DFT results

At the PBEsol level, a neutral silicon vacancy (V_Si) (next to 1 Mo, 5 Si and 4 W) in W₂MoGeSi₅ (space group No. 8) (relative to the pure elements, supercell of 27 atoms) shows a defect formation energy of 3.07 eV. According to PBEsol, a neutral W-on-Te antisite (site 5 of 7) in WMo3SeTe7 (space group P3m1) (36-atom cell, from the pure elements) (remark: doubtful: it includes the strain energy of another functional's geometry) has a defect formation energy of 4.67 eV. At the rigid-ion Morse (force field) level, TiSiO4 (space group P2) shows a volume of 15.5 Å³/atom. According to r2SCAN, zinc-blende CdO has a longitudinal speed of sound in a polycrystal of 4.440 km/s, a transverse speed of sound in a polycrystal of 1.547 km/s and an elastic Debye temperature of 206.4 K. In the lab, CdO (Fm-3m) shows a Debye temperature of 450 K. At the HSE06 level, nitrogen replacing oxygen (N_O) (3-fold site) in ordered Sn₀.₅Si₀.₅O₂ (space group No. 65) (substitution level 1/16) (remark: doubtful) shows a computed widest gap near the Fermi level of 2.617 eV. At the LAK level, a neutral zinc vacancy (V_Zn) in LaPd₂Zn (space group No. 194) (simulation box of 32 atoms) shows a density of states within about 0.4 eV of the Fermi level of 0.435 states/eV per atom. At the PBE level, gallium replacing germanium (Ga_Ge) (site 2 of 5) in ordered Ge₁.₂₅Si₀.₇₅C (space group No. 6) (dopant: Ga, 20%) shows a density of states within about 0.4 eV of the Fermi level of 0.099 states/eV per atom. According to PBE, an ordered Si₁.₅Ge₀.₅C(100) slab (space group No. 119) (thickness t = 8.2 Å) has a density of states within about 0.2 eV of the Fermi level of 0.181 states/eV per atom. According to PBEsol, RuTaO4 (space group Cmmm) has a volume of 11.1 Å³/atom. At the r2SCAN level, a (001) thin film of ordered PtGe₀.₅Si₀.₅ (≈11-Å-thick layer with the outermost Si substituted by Pb, indices in the ordered crystal's lattice basis) shows a work function of 3.87 eV. At the HSEsol level, a neutral S-on-W antisite in a sheet of WS2 (36-atom cell) shows an electron affinity of 4.76 eV. At the SevenNet-l3i5 (machine-learned potential) level, a neutral copper vacancy (V_Cu) in CaCuF₄ (space group No. 140) (relative to the pure elements, supercell of 24 atoms) shows a defect formation energy of 4.41 eV. According to LDA, LuNi₂B₂C (space group No. 139) has an energy of formation of -0.56 eV/atom. At the r2SCAN level, a TiPdGe(10-10) slab (space group No. 189) (thickness t = 18.9 Å) shows a surface energy of 1.71 J/m2. According to PW91, a neutral silicon-on-tin antisite (Si_Sn) in SnSi₅ (space group No. 119) (30-site supercell, μ_Si at the Si-rich limit) (remark: doubtful: it includes the strain energy of another functional's geometry) has a defect formation energy of -0.11 eV. According to LAK, a HgGeSe₂(100) slab (space group No. 31) (thickness t = 9.8 Å) has an ionization energy of 5.48 eV. At the SCAN level, a neutral Ge-on-Si antisite (next to 4 Si) in GeSi2 (space group Imm2) (30-atom cell, Si-rich) (remark: doubtful: it includes the strain energy of another functional's geometry) shows a defect formation energy of 0.01 eV. According to PET-MAD-S 1.6 (machine-learned potential), ordered NaAgS₀.₅Te₀.₅ (space group No. 99) has a highest zone-centre vibration of the computed cell of 202.8 cm⁻¹. According to PBEsol, SrAg₄PSb (space group No. 160) has a density of states within about 0.4 eV of the Fermi level of 0.157 states/eV per atom. According to PBE, the (11-20) surface of Y2CH2 (space group P-3m1) (5.4 Å film) has a density of states within about 0.2 eV of the Fermi level of 0.273 states/eV per atom. At the PBE level, Al substituting for Ge (site 2 of 2) in GeSi5 (space group P3m1) (1 in 6) shows a substitution energy of 0.64 eV. At the PBE level, a Ge₃C(11-20) slab (space group No. 156) (thickness t = 7.2 Å) shows an electron affinity of 4.30 eV. At the SevenNet-0 (machine-learned potential) level, Zn₂Ti₃O₈ (space group No. 166) shows a volume of 11.6 Å³/atom. According to PBE+D3, a CdIn(110) slab (space group No. 129) (thickness t = 8.9 Å) (remark: doubtful: it includes the strain energy of another functional's geometry) has a surface energy of 0.57 J/m2. According to PBEsol, a CoAgCu₂Al₆(11-20) slab (space group No. 156) (thickness t = 8.3 Å) (remark: doubtful) has a density of states within about 0.2 eV of the Fermi level of 0.302 states/eV per atom. At the PBE0@PBE level, a (110) thin film of AlAs (with a thickness of about 14 Å) shows a computed smallest direct gap of 2.716 eV. At the SCAN level, a sheet of Zr2SnPtS8 (space group C2/m) (1 layer) shows an ionization energy of 6.71 eV. At the PET-OMAD-S (machine-learned potential) level, a hexagonal ZnTe(11-20) slab (space group No. 186) (thickness t = 4.2 Å) shows a surface energy of 0.26 J/m2. In the lab, ZnTe (F-43m) shows a surface energy of 0.56 J/m² ((110) face, fracture energy, fracture experiments). At the vdW-DF2 level, Ba₄Pt₂LiAuAs₄ (space group No. 44) (remark: doubtful: it includes the strain energy of another functional's geometry) shows an energy of mixing from Ba2PtAuAs2 and Ba2PtLiAs2 in the P-6m2 structure of 0.097 meV/atom. At the r2SCAN level, a B2 W₀.₅Mo₀.₅(110) slab (space group No. 221) (thickness t = 13.3 Å) shows a computed band gap of 0.00 eV. According to PBEsol, Fe substituting for W (site 2 of 3) in W3MoS8 (space group Pmm2) (1 in 6) (remark: doubtful: it includes the strain energy of another functional's geometry) has a substitution energy of 2.84 eV. According to PBE+D3, I substituting for S in CuBS2 (space group I-42d) (1 in 16) has a net spin moment of the cell of 1 μB and a largest spin moment on one atom of 0.352 μB.